First-principles data

Q: What does HSE06 give for Na(i)–Mg(Si) in α-quartz SiO2 (P3221, #154) (remark: the host may rearrange around Mg_Si–Na_i(+2); the host may rearrange around Mg_Si(+1); a lower state of Mg_Si(+1) may be missing)?
A: The binding energy of the complex (Fermi energy at the valence band edge, positive if bound) is 0.43 eV.

Q: What does HSE06 give for Mg(Hf)–Mg(Hf) in ferroelectric orthorhombic HfO2 (remark: Mg_Hf–Mg_Hf(-4) may not be converged)?
A: The binding energy of the complex (Fermi energy at mid-gap, positive if bound) is -0.67 eV and the binding energy of the complex (Fermi energy at the conduction band edge, positive if bound) is -0.67 eV.